{"compound": "Na2PaIrO6", "space_group": "#12", "method": "HSE06", "largest unsigned sphere-projected magnetic moment among iridium sites [Bohr magnetons]": 0.90, "largest unsigned sphere-projected magnetic moment among oxygen sites [Bohr magnetons]": 0.14}
{"compound": "HgCd3Se4", "space_group": "Pmn21", "method": "r2SCAN+rVV10", "second-order elastic constant C11 [GPa]": 72.3, "second-order elastic constant C12 [GPa]": 47.3, "second-order elastic constant C13 [GPa]": 39.9, "second-order elastic constant C22 [GPa]": 72.4, "second-order elastic constant C23 [GPa]": 40.0, "second-order elastic constant C33 [GPa]": 83.5}
{"compound": "Sc3Ni2Cu", "space_group": "#123", "method": "r2SCAN", "width of the energy range where the principal components of Re ε differ in sign [eV]": 0.00, "avg. Im ε_inter for λ from 800 to 2500 nm": 17}
{"compound": "Ce3CI5", "space_group": "#2", "method": "r2SCAN+U", "C–C nearest-neighbor distance [Å]": 1.41, "nearest-neighbour bond length d(Ce–C) [Å]": 2.34, "nearest-neighbour bond length d(Ce–I) [Å]": 3.11}
{"compound": "CaY3Cu4", "space_group": "#166", "method": "r2SCAN", "average Bader volume of Ca [Å³]": 14.0, "average Bader volume of Y [Å³]": 17.0, "average Bader volume of Cu [Å³]": 25.6}
{"compound": "ordered In1.5Ga0.5F3", "space_group": "#69", "method": "r2SCAN", "effective hole mass parallel to a [m_e]": 0.30, "m*_h,b [m_e]": 0.90}
{"compound": "TiVO4", "space_group": "#12", "method": "r2SCAN+U shifted to the HSE06 gap", "E_onset (direct absorption, α = 1/μm) [eV]": 2.78, "calculated absorption onset relative to the band gap [eV]": 0.08, "E_onset (direct absorption, α = 10/μm) [eV]": 4.92, "α_dir(589 nm) [per μm]": 0.00, "theoretical maximum power conversion efficiency of a 0.5 μm thick solar cell from direct absorption [%]": 7.1}
{"compound": "Ni3CoS4", "space_group": "P-43m", "method": "r2SCAN", "imaginary dielectric function ε_2 (interband only) at 0.5 eV": 32, "imaginary dielectric function ε_2 (interband only) at 0.75 eV": 23, "imaginary dielectric function ε_2 (interband only) at 1 eV": 25, "imaginary dielectric function ε_2 (interband only) at 1.25 eV": 25, "imaginary dielectric function ε_2 (interband only) at 1.5 eV": 19, "imaginary dielectric function ε_2 (interband only) at 2 eV": 8.6}